monoclinic HZO (Pc), C$_\text{O}$–H$_\text{i}$, polar orthorhombic phase, Hf and Zr in alternate (001) planes, charge 0, spin 1/2, on the O site with 2 Hf and 1 Zr at a mean 2.11 Å, about C1 symmetry, nucleus: H with 1 C at 1.10 Å, 1 Zr at 2.43 Å and 2 Hf at 2.48 to 2.54 Å, part of the defect, 1.1 Å from the atom with the most spin
functional: HSE06 hybrid DFT
remark: this charge is never the stable one
weakest principal component of the ¹H hyperfine interaction: 11.4 MHz
¹H A-tensor principal component of second-largest magnitude: -19.6 MHz
¹H A-tensor principal component of greatest magnitude: -51.6 MHz

hexagonal boron nitride, H$_\text{i}$, at the measured lattice, charge 0, spin 1/2, about C3v symmetry, nucleus: H with 1 B at 1.37 Å, part of the defect and with the most spin
functional: HSE06 hybrid DFT
remark: this charge is never the stable one
weakest principal component of the ¹H hyperfine interaction: 958 MHz
¹H A-tensor principal component of second-largest magnitude: 958 MHz
¹H A-tensor principal component of greatest magnitude: 980 MHz

4H-SiC (P63mc), vacancy of Si next to interstitial H, 4H polytype, charge -2, spin 1/2, on the quasi-cubic site of Si, about C1 symmetry, nucleus: H with 1 C at 1.10 Å, part of the defect, 2.56 Å from the atom with the most spin
functional: HSE06 hybrid DFT
weakest principal component of the ¹H hyperfine interaction: -1.57 MHz
¹H A-tensor principal component of second-largest magnitude: -2.82 MHz
¹H A-tensor principal component of greatest magnitude: 10.7 MHz

zinc-blende SiGe, H$_\text{i}$, an ordered alloy, charge 0, spin 1/2, about C3v symmetry, nucleus: H with 1 Si at 1.58 Å, part of the defect, 4.33 Å from the atom with the most spin
functional: HSE06 hybrid DFT
remark: this charge is never the stable one; probably depends on the cell's size; sensitive to the k-mesh; rough, as it's sensitive to the k-mesh
weakest principal component of the ¹H hyperfine interaction: 111 MHz
¹H A-tensor principal component of second-largest magnitude: 111 MHz
¹H A-tensor principal component of greatest magnitude: 112 MHz

monoclinic ZrO2 (P21/c), F on O's site next to interstitial H, charge +1, spin 1/2, on the O site with 3 Zr at a mean 2.09 Å, about C1 symmetry, nucleus: H with 1 O at 0.97 Å and 1 Zr at 2.48 Å, part of the defect, 2.58 Å from the atom with the most spin
functional: HSE06 hybrid DFT
remark: this charge is never the stable one
weakest principal component of the ¹H hyperfine interaction: 23.5 MHz
¹H A-tensor principal component of second-largest magnitude: 23.9 MHz
¹H A-tensor principal component of greatest magnitude: 30.7 MHz

wurtzite aluminum nitride, H$_\text{i}$–H$_\text{i}$, charge -1, spin 1/2, about C3v symmetry, nucleus: H with 3 Al at 1.75 to 1.76 Å, part of the defect, 2.22 Å from the atom with the most spin
functional: HSE06 hybrid DFT
remark: this charge is never the stable one
weakest principal component of the ¹H hyperfine interaction: 1.51 MHz
¹H A-tensor principal component of second-largest magnitude: 1.51 MHz
¹H A-tensor principal component of greatest magnitude: 13.4 MHz

orthorhombic hafnium oxide (Pca2$_{1}$), H$_\text{i}$–H$_\text{i}$, charge +1, spin 1/2, about C1 symmetry, nucleus: H with 1 O at 0.97 Å and 2 Hf at 2.44 to 2.45 Å, part of the defect, 2.9 Å from the atom with the most spin
functional: HSE06 hybrid DFT
remark: this charge is never the stable one; the electron may be partly the host's own
weakest principal component of the ¹H hyperfine interaction: -1.84 MHz
¹H A-tensor principal component of second-largest magnitude: -2.28 MHz
¹H A-tensor principal component of greatest magnitude: 4.08 MHz

α-alumina (R$\bar{3}$c), C$_\text{O}$–H$_\text{i}$, charge 0, spin 1/2, about C1 symmetry, nucleus: H with 1 C at 1.09 Å and 1 Al at 1.86 Å, part of the defect, 1.09 Å from the atom with the most spin
functional: HSE06 hybrid DFT
weakest principal component of the ¹H hyperfine interaction: 10.5 MHz
¹H A-tensor principal component of second-largest magnitude: -21.4 MHz
¹H A-tensor principal component of greatest magnitude: -58.4 MHz

beta-silicon nitride (P6$_{3}$/m), C$_\text{N}$–H$_\text{i}$, charge -1, spin 1/2, on the N site with 3 Si at a mean 1.74 Å, about Cs symmetry, nucleus: H with 1 C at 1.11 Å, part of the defect, 4.66 Å from the atom with the most spin
functional: HSE06 hybrid DFT
remark: this charge is never the stable one
weakest principal component of the ¹H hyperfine interaction: 13.9 MHz
¹H A-tensor principal component of second-largest magnitude: 14.1 MHz
¹H A-tensor principal component of greatest magnitude: 16.6 MHz